DFT results

compound; case; method; remark; result
the gas-phase reaction SiH3N(C(CH3)(NCH(CH3)2))(CH(CH3)2) → HiPr-amd + SiH2; HiPr-amd: N,N'-diisopropylacetamidine; optB88-vdW//PBE0-D3(BJ); "the same calculation in ωB97M-V missed its lab check on main-group barriers; the saddle lies below the separated products"; activation enthalpy at 298 K (one step) 122.9 kJ/mol
vapor-phase conversion of Ru(CO)4 into Ru(C2H5)I(CO)4 via CH3CH2I oxidative addition; -; ωB97M-V//ωB97X-D3(BJ); "this method missed its lab check on activation energies; backside and radical paths weren't searched"; activation enthalpy at 298 K (from separated reactants, singlet path) 59.5 kJ/mol
the gas-phase protolysis SiH4 + HI → SiH3I + H2; -; ωB97M-V//ωB97X-D3(BJ); this method missed its lab check on activation energies; activation enthalpy at 298 K (from separated reactants, singlet path) 159.8 kJ/mol
the gas-phase addition MoO2Cl2 + N2H4 → MoO(NH2NH)(OH)Cl2; -; ωB97M-V//ωB97X-D3(BJ); not checked against measurements; activation enthalpy at 298 K (from separated reactants, singlet path) 62.4 kJ/mol
gas-phase reaction HfCl3(OEt) → HfCl3(OH) + C2H4; -; ωB97M(2)//PBE0-D3(BJ); not checked against measurements; activation enthalpy at 298 K (one step) 254.8 kJ/mol
gas-phase reaction Ru(Me-amd)2(CO)2 → RuH(Me-amd)(CO)2 + CH3NC(CH3)NCH2; Me-amd: N,N'-dimethylacetamidinate; CCSD(T)//PBE0-D3(BJ); "the same calculation in ωB97M-V missed its lab check on main-group barriers; the saddle lies below the separated products; a bond opens before this saddle, over an unknown barrier"; activation enthalpy at 298 K (one step) 122.2 kJ/mol
gas-phase reaction WF6 + SiH3OSiOSiH3 → W(SiF(OSiH3)2)F5; "second reactant: a molecular model of a twofold Si, which is a silylene; surface modeled: silica"; PW6B95-D3(BJ)//ωB97X-D3(BJ); not checked against measurements; activation enthalpy at 298 K (from separated reactants, singlet path) -6.1 kJ/mol
gas-phase reaction P(OMe)3 + H2O → P(OH)(OMe)2 + MeOH; -; CCSD(T)//PBE0-D3(BJ); "not checked against measurements; the barrier from the reactants' complex may be much higher"; activation enthalpy at 298 K (one step, from separated reactants) 161.6 kJ/mol
gas-phase reaction Ru(iPr-amd)2(CO)2 + H2 → RuH(iPr-amd)(CO)2 + HiPr-amd; iPr-amd: N,N'-diisopropylacetamidinato; PBE0-D3(BJ); "not checked against measurements; oxidative addition wasn't searched"; "activation enthalpy at 298 K (one step, from separated reactants) 116.5 kJ/mol; activation entropy at 298 K and 1 bar (one step, from separated reactants) -123 J/(mol K)"
the gas-phase reaction HfCl3(OiPr) → HfHCl3 + Me2CO; -; CCSD(T)//ωB97M-V; "not checked against measurements; the saddle lies below the separated products"; activation enthalpy at 298 K (one step) 201.5 kJ/mol
the gas-phase reaction YCp3 + H2O → YCp2(OH) + CpH; -; PBE0-D3(BJ); "not checked against measurements; the saddle lies below the separated products; the barrier from the reactants' complex may be much higher"; "activation enthalpy at 298 K (one step, from separated reactants) 5.9 kJ/mol; activation entropy at 298 K and 1 bar (one step, from separated reactants) -133 J/(mol K)"
the gas-phase abstraction Rh(acac)(cod) + H → Rh(cyclo[CH2CH2CHCHCH2CHCHCH])(acac) + H2; acac: acetylacetonate, cod: 1,5-cyclooctadiene; ωB97M-V//ωB97X-D3(BJ); this method missed its lab check on activation energies; activation enthalpy at 298 K (from separated reactants, doublet path) 16.2 kJ/mol
gas-phase reaction Sn(OMe)4 + NH3 → Sn(NH2)(OMe)3 + MeOH; -; r2SCAN-D4//PBE0-D3(BJ); "not checked against measurements; the saddle lies below the separated products; the reactants first form a complex; the barrier from the reactants' complex may be much higher"; activation enthalpy at 298 K (one step, from separated reactants) -13.4 kJ/mol
gas-phase reaction Mo(cyclo[CH2CHCHCHCHCHCH])(CO)2 + Si(OH)2(OSiH3)2 → MoH(cyclo[CH2CHCHCHCHCHCH])(OSi(OH)(OSiH3)2)(CO)2; "second reactant: a molecular model of a geminal silanol; surface modeled: silica"; ωB97M-V//ωB97X-D3(BJ); not checked against measurements; activation enthalpy at 298 K (from separated reactants, singlet path) -7.4 kJ/mol
gas-phase reaction Ru(EtCp)(dmpd) + Si(OH)4 → Ru(OSi(OH)3)(EtCp) + Hdmpd; "second reactant: a molecular model of a silanol, in a model with no Si-H; surface modeled: silica; Hdmpd: 2,4-dimethyl-1,3-pentadiene, dmpd: 2,4-dimethylpentadienyl"; r2SCAN-D4//ωB97X-D3(BJ); "not checked against measurements; the saddle lies below the separated products; part of the path wasn't followed, so the barrier may be higher"; activation enthalpy at 298 K (from separated reactants, singlet path) 40.6 kJ/mol
gas-phase reaction SiCl2(CH3)2 → SiCl(CH2)(CH3) + HCl; -; RPBE//PBE0-D3(BJ); "the same calculation in ωB97M-V missed its lab check on main-group barriers; the saddle lies below the separated products"; activation enthalpy at 298 K (one step) 285.8 kJ/mol